Within GGA-PBE, neutral carbon on the silicon site (C_Si) (next to 4 C) in CSi2 in P3m1, no. 156 (24-atom supercell) is found to have an average outward relaxation of the first-neighbor shell around the defect of -0.220 Å and a maximum atomic displacement in the host lattice of 0.228 Å.